DFT results

compound	symmetry	case	method	remark	result
Ba2ScN4	I4/mmm	on the lattice of Ba2ScO4	TM	-	mean density of states in a window of roughly ±0.2 eV centred on EF 0.958 states/eV per atom
AlHgZr2	I4/mmm	-	BEEF-vdW	-	mean density of states in a window of roughly ±0.2 eV centred on EF 0.801 states/eV per atom; mean Fermi speed 4.081 10⁵ m/s; energy difference ΔE with respect to the P4/mmm phase 52.35 meV atom⁻¹
Rh7Li	Fm-3m	-	DFT-r2SCAN	-	mean density of states in a window of roughly ±0.2 eV centred on EF 1.089 states/eV per atom; Hill shear modulus 132.2 GPa; aggregate Young's modulus Y (VRH) 335.4 GPa; C11 358.6 GPa; C12 182.9 GPa; C44 174.0 GPa
CNNbZr	Pmma	+1% biaxial strain in the (001) plane, other dimensions held	DFT-HSE06	-	mean density of states in a window of roughly ±0.2 eV centred on EF 0.171 states/eV per atom
IrMn7	Fm-3m	-	PBEsol+SOC	doubtful	mean density of states in a window of roughly ±0.2 eV centred on EF 1.544 states/eV per atom; maximum atom-resolved spin moment 0.122 μ_B; maximum on-site orbital magnetic moment (absolute value) 0.004 μ_B
VTi2S2Se4	P3m1	-	HSE06+D3(BJ)	-	mean density of states in a window of roughly ±0.2 eV centred on EF 0.065 states/eV per atom; spin polarization around the Fermi energy 36.90 %; maximum atom-resolved spin moment 1.297 μ_B
NO2Zr6	P-31m	-	WC	-	mean density of states in a window of roughly ±0.2 eV centred on EF 0.544 states/eV per atom
Co2Si2Ti3Zr	Pm	-	DFT-r2SCAN	-	mean density of states in a window of roughly ±0.2 eV centred on EF 0.905 states/eV per atom